Computed values

- rhombohedral Mg6As2PBr3 (space group R32): AM05 mixing energy relative to Mg2PBr and Mg2AsBr in the P-6m2 structure -0.972 meV atom⁻¹